First-principles data

We ran HSE06 on Na2BaAl4Si4O16 in Iba2 and found that its calculated E_g is 6.7 eV.
We ran r2SCAN+U on Co2O(PO4) in C2/c and found that its formation enthalpy is -1.8 eV/atom.
We ran r2SCAN on Sr5YZn6 in Cmmm and found that its volume is 28 Å3/atom.
When ZnNiMnO4 in P4122 is calculated with r2SCAN+U, the single-crystal elastic constant C11 is 305 GPa, the single-crystal elastic constant C12 is 117 GPa, the single-crystal elastic constant C13 is 155 GPa, the single-crystal elastic constant C33 is 252 GPa, the single-crystal elastic constant C44 is 92.7 GPa and the single-crystal elastic constant C66 is 55.3 GPa.
When Ba2CaGa2O6 in I4/mmm is calculated with r2SCAN, the EFG V_zz (Ba) is 2.29 ×10²¹ V/m², the asymmetry parameter of the electric field gradient at Ba is 0.00, the magnitude of the Ba quadrupole coupling constant is 13.1 MHz, the Ba NQR frequency ν_NQR (highest line) is 6.53 MHz, the EFG V_zz (Ca) is -1.35 ×10²¹ V/m² and the asymmetry parameter of the electric field gradient at Ca is 0.00.
When RbO2H2F in P-421m is calculated with r2SCAN, the effective mass of conduction electrons within the a–b plane is 4.7 m_e and the electron m* (∥ c) is 0.48 m_e.
When MnRuP in P21/c is calculated with r2SCAN, the volume is 13 Å3/atom.
When BaZn2As2 in P-3m1 is calculated with r2SCAN, the ⟨V_Bader⟩(Ba) is 27.0 Å3, the ⟨V_Bader⟩(Zn) is 16.2 Å3 and the ⟨V_Bader⟩(As) is 30.6 Å3.
When Sr4As3 in I-43d is calculated with r2SCAN+rVV10, the imaginary part of the interband dielectric function at 3 eV is 11 and the imaginary part of the interband dielectric function at 5 eV is 9.1.
When CaCo(SeO4)2 in R-3 is calculated with r2SCAN+U, the bulk modulus is 67 GPa.
We ran r2SCAN on BiCuO2 in R-3m and found that its hole effective mass m_h* in the (001) plane is 2.4 m_e and its effective mass of holes in the c direction is 0.78 m_e.
We ran r2SCAN on BaRhO3 in P63/mmc and found that its 5d-projected local density of states at the Fermi level per eV per barium atom is 0.075, its 4d-projected local density of states at the Fermi level per eV per rhodium atom is 1.17 and its 2p-projected local density of states at the Fermi level per eV per oxygen atom is 0.35.